First-principles data

[r2SCAN+D4] MgZn5S5Se in Pm, neutral Vac_S center (site 2 of 5), pure-element reservoirs, 24-atom supercell: ΔE_f = 4.4 eV
[HSE06] CsMgAgSe2 in C2/m, neutral Vac_Mg center, pure-element reservoirs, 30-atom supercell (remark: doubtful: it includes the strain energy of another functional's geometry): ΔE_f = 4.2 eV
[r2SCAN-L] ordered BiSbS0.5Te2.5 in Cm, neutral Vac_Sb center (site 2 of 2), pure-element reservoirs, 30-atom supercell (remark: doubtful: it includes the strain energy of another functional's geometry): ΔE_f = 1.7 eV
[rVV10] Ge3As2P in C2/m, neutral Vac_Ge center (next to 3 As and 1 Ge), pure-element reservoirs, 36-atom supercell (remark: doubtful: the cell, or its vacuum, may be too small for this result): ΔE_f = 2.2 eV
[PBEsol+D3(BJ)] ordered Cd0.5Zn0.5S0.5Se0.5 in Pmm2, neutral Vac_S center (site 1 of 3), pure-element reservoirs, 24-atom supercell: ΔE_f = 3.2 eV
[LDA] Y8Si5As in I-4, neutral Vac_Y center (site 2 of 2), pure-element reservoirs, 28-atom supercell (remark: doubtful: it includes the strain energy of another functional's geometry): ΔE_f = 3.4 eV
[PBEsol] Rh4CuZnGa2 in P4/mmm, neutral Rh_Zn center, pure-element reservoirs, 32-atom supercell: ΔE_f = 1.8 eV
[MACE-MPA-0 (machine-learned potential)] MnFe3Co3Pt in P4mm, neutral Co-on-Fe antisite (next to 2 Co, 6 Fe, 2 Mn and 2 Pt), 32-atom cell, from the pure elements (remark: not the ground state): ΔE_f = -0.1 eV
[HSE06] Ga3AlPSb3 in Pmm2, neutral P vacancy, 32-atom cell, from the pure elements (remark: doubtful: it includes the strain energy of another functional's geometry): ΔE_f = 3.6 eV
[SevenNet-l3i5+D3(BJ) (machine-learned potential)] MgZn6Se5Te2 in R3m, neutral Vac_Te center (next to 4 Zn), pure-element reservoirs, 42-atom supercell: ΔE_f = 2.7 eV
[r2SCAN+D3(BJ)] ordered HfS1.25Se0.75 in P3m1, neutral Vac_Se center (site 1 of 3), pure-element reservoirs, 36-atom supercell: ΔE_f = 3.9 eV
[PBEsol] SrPd3Si in P4/nmm, neutral Vac_Pd center (9-fold site), pure-element reservoirs, 40-atom supercell: ΔE_f = 1.3 eV
[PBEsol] Ti2NbGe2 in P4/mbm, neutral Ge vacancy, 40-atom cell, from the pure elements: ΔE_f = 3.4 eV
[SevenNet-l3i5 (machine-learned potential)] YCo3Ga2 in P6/mmm, neutral Ga_i center, pure-element reservoirs, 36-atom supercell: ΔE_f = 1.0 eV
[PBEsol] La2Y3LuO9 in P3m1, neutral La vacancy (site 1 of 2), 45-atom cell, from the pure elements: ΔE_f = 12.7 eV
[SevenNet-l3i5 (machine-learned potential)] HfFe4Pt in F-43m, neutral Vac_Pt center, pure-element reservoirs, 24-atom supercell: ΔE_f = 2.7 eV
[MACE-MPA-0 (machine-learned potential)] VPt4Pd2 in C2/m, neutral vanadium-on-platinum antisite (next to 3 Pd, 8 Pt and 1 V), pure-element reservoirs, 28-atom supercell: ΔE_f = -1.1 eV
[AM05] Sc3Ir2NiSn3 in P31m, neutral Sc_Ir center, pure-element reservoirs, 27-atom supercell (remark: doubtful: it includes the strain energy of another functional's geometry): ΔE_f = 1.8 eV
[r2SCAN] Cs2WClBr5 in I4mm, neutral W-on-Br antisite (site 1 of 2), 36-atom cell, from the pure elements: ΔE_f = 6.7 eV
[r2SCAN] CsMg4As3 in P4/mmm, neutral Vac_As center (8-fold site), pure-element reservoirs, 32-atom supercell: ΔE_f = 4.2 eV
[rMS-RPBEl] Pb2SnS2Te in P3m1, neutral S_i center, pure-element reservoirs, 36-atom supercell (remark: doubtful: it includes the strain energy of another functional's geometry): ΔE_f = 1.0 eV
[PET-OMAD-S (machine-learned potential)] MgScPt in Pnma, neutral Sc-on-Mg antisite, 24-atom cell, from the pure elements: ΔE_f = -0.2 eV
[r2SCAN] In6NP4As in R3, neutral As_In center (site 1 of 4), pure-element reservoirs, 24-atom supercell: ΔE_f = 2.0 eV
[r2SCAN+SOC] YTi2Rh2 in I4/mmm, neutral Ti-on-Rh antisite, 25-atom cell, from the pure elements: ΔE_f = 2.8 eV